DFT results

- tetragonal zirconia, C_i: DFT-r2SCAN distance from the C atom to its nearest neighbour, O (charge 0) 1.43 Å